Simulation summary

CdAg2GeS4 [Pna21, No. 33], at 300 K; r2SCAN meta-GGA; frequency below which heat is carried in 100 nm grains (50%): 22 cm-1; frequency below which heat is carried in 100 nm grains (90%): 89 cm-1
NiGaAlO4 [Imma], at 600 K; r2SCAN+U; frequency below which heat is carried in 100 nm grains (50%): 122 cm-1; frequency below which heat is carried in 100 nm grains (90%): 336 cm-1
Al3Li4Ge3O12Br [P-43n, No. 218], at 600 K; r2SCAN meta-GGA; frequency below which heat is carried in 100 nm grains (50%): 53 cm-1; frequency below which heat is carried in 100 nm grains (90%): 151 cm-1
Be2MgSe3 [Cc, No. 9], at 300 K; r2SCAN meta-GGA; frequency below which heat is carried in 100 nm grains (50%): 84 cm-1; frequency below which heat is carried in 100 nm grains (90%): 159 cm-1
HoGaO3 [Pnma], at 600 K; r2SCAN meta-GGA; frequency below which heat is carried in 100 nm grains (50%): 77 cm-1; frequency below which heat is carried in 100 nm grains (90%): 355 cm-1
pekovite (SrSi2B2O8), at 600 K; r2SCAN meta-GGA; frequency below which heat is carried in 100 nm grains (50%): 85 cm-1; frequency below which heat is carried in 100 nm grains (90%): 469 cm-1
AgThPO [P4/nmm, No. 129], at 300 K; r2SCAN meta-GGA (remark: These force constants put the top of the spectrum at 499 cm⁻¹, where frozen waves give 563, so the fit is doubtful); frequency below which heat is carried in 100 nm grains (50%): 88 cm-1; frequency below which heat is carried in 100 nm grains (90%): 341 cm-1
BaV4O9 [P2/c], at 300 K; r2SCAN+U; frequency below which heat is carried in 100 nm grains (50%): 83 cm-1; frequency below which heat is carried in 100 nm grains (90%): 275 cm-1
CoMgO2 [P21/m, No. 11], at 600 K; r2SCAN+U; frequency below which heat is carried in 100 nm grains (50%): 119 cm-1; frequency below which heat is carried in 100 nm grains (90%): 369 cm-1
Y2CuAuO4 [P-6m2], at 300 K; r2SCAN meta-GGA; frequency below which heat is carried in 100 nm grains (50%): 80 cm-1; frequency below which heat is carried in 100 nm grains (90%): 220 cm-1
MnEu2Si2O7 [P-421m, No. 113], at 300 K; r2SCAN+U; frequency below which heat is carried in 100 nm grains (50%): 41 cm-1; frequency below which heat is carried in 100 nm grains (90%): 222 cm-1
CuNd3SiS7 [P63, No. 173], at 300 K; r2SCAN meta-GGA; frequency below which heat is carried in 100 nm grains (50%): 47 cm-1; frequency below which heat is carried in 100 nm grains (90%): 122 cm-1
BaCuInF7 [C2/c], at 300 K; r2SCAN meta-GGA; frequency below which heat is carried in 100 nm grains (50%): 47 cm-1; frequency below which heat is carried in 100 nm grains (90%): 187 cm-1
Cu3Cs4F10 [C2, No. 5], at 300 K; r2SCAN meta-GGA; frequency below which heat is carried in 100 nm grains (50%): 31 cm-1; frequency below which heat is carried in 100 nm grains (90%): 86 cm-1
Ca3Na2Br8 [C2/m, No. 12], at 300 K; r2SCAN+rVV10; frequency below which heat is carried in 100 nm grains (50%): 29 cm-1; frequency below which heat is carried in 100 nm grains (90%): 115 cm-1
Cs2MnTiSe4 [Fddd], at 300 K; r2SCAN+rVV10; frequency below which heat is carried in 100 nm grains (50%): 39 cm-1; frequency below which heat is carried in 100 nm grains (90%): 137 cm-1
ordered CdTe0.75S0.25 [Pmn21, No. 31], at 300 K; r2SCAN+rVV10; frequency below which heat is carried in 100 nm grains (50%): 29 cm-1; frequency below which heat is carried in 100 nm grains (90%): 79 cm-1
olivine-type SnCa2S4, at 600 K; r2SCAN+rVV10; frequency below which heat is carried in 100 nm grains (50%): 46 cm-1; frequency below which heat is carried in 100 nm grains (90%): 131 cm-1
Sc2VTe4 [Cm], at 300 K; r2SCAN+rVV10; frequency below which heat is carried in 100 nm grains (50%): 53 cm-1; frequency below which heat is carried in 100 nm grains (90%): 95 cm-1
RbH3P2O6 [P-1, No. 2], at 300 K; r2SCAN meta-GGA; frequency below which heat is carried in 100 nm grains (50%): 45 cm-1; frequency below which heat is carried in 100 nm grains (90%): 409 cm-1
olivine-type ErNaGeO4, at 600 K; r2SCAN meta-GGA; frequency below which heat is carried in 100 nm grains (50%): 65 cm-1; frequency below which heat is carried in 100 nm grains (90%): 211 cm-1
Zn2Ba2P3 [C2/m, No. 12], at 300 K; r2SCAN+rVV10; frequency below which heat is carried in 100 nm grains (50%): 49 cm-1; frequency below which heat is carried in 100 nm grains (90%): 151 cm-1
Ba2Ca(BO3)2 [C2/m], at 300 K; r2SCAN meta-GGA; frequency below which heat is carried in 100 nm grains (50%): 64 cm-1; frequency below which heat is carried in 100 nm grains (90%): 251 cm-1
SnSr2O4 [Pbam, No. 55], at 300 K; r2SCAN meta-GGA; frequency below which heat is carried in 100 nm grains (50%): 88 cm-1; frequency below which heat is carried in 100 nm grains (90%): 217 cm-1
IrS4 [P21/c, No. 14], at 600 K; r2SCAN+rVV10; frequency below which heat is carried in 100 nm grains (50%): 58 cm-1; frequency below which heat is carried in 100 nm grains (90%): 121 cm-1
In2MgN2 [R-3m, No. 166], at 600 K; r2SCAN meta-GGA; frequency below which heat is carried in 100 nm grains (50%): 94 cm-1; frequency below which heat is carried in 100 nm grains (90%): 172 cm-1
La2TeS2 [P-3m1, No. 164], at 300 K; r2SCAN+rVV10; frequency below which heat is carried in 100 nm grains (50%): 61 cm-1; frequency below which heat is carried in 100 nm grains (90%): 106 cm-1
SnCoCuS4 [Imma, No. 74], at 600 K; r2SCAN meta-GGA; frequency below which heat is carried in 100 nm grains (50%): 57 cm-1; frequency below which heat is carried in 100 nm grains (90%): 171 cm-1
ThTl4Te4 [C2/m, No. 12], at 300 K; r2SCAN+rVV10; frequency below which heat is carried in 100 nm grains (50%): 18 cm-1; frequency below which heat is carried in 100 nm grains (90%): 104 cm-1
Pt2Mn2O7 [Fd-3m, No. 227], at 600 K; r2SCAN+U; frequency below which heat is carried in 100 nm grains (50%): 85 cm-1; frequency below which heat is carried in 100 nm grains (90%): 286 cm-1
ordered BeSiAs1.5P0.5 [C2, No. 5], at 300 K; r2SCAN meta-GGA; frequency below which heat is carried in 100 nm grains (50%): 108 cm-1; frequency below which heat is carried in 100 nm grains (90%): 174 cm-1
NaZnAs [P4/nmm], at 300 K; r2SCAN meta-GGA; frequency below which heat is carried in 100 nm grains (50%): 72 cm-1; frequency below which heat is carried in 100 nm grains (90%): 157 cm-1